Computed values

| crystal | method | remark | thermochemical threshold energy at 0 K [eV] |
|---|---|---|---|
| the gas-phase dissociative electron attachment e⁻ + SiF2(OiPr) → SiF2 + OiPr⁻ | PBE0-D3(BJ)//ωB97X-D3(BJ) | not checked against measurements | 1.30 |